compound, symmetry, functional, magnetization M [μB/atom]
Co5Ni7, Cmmm, r²SCAN, 1.18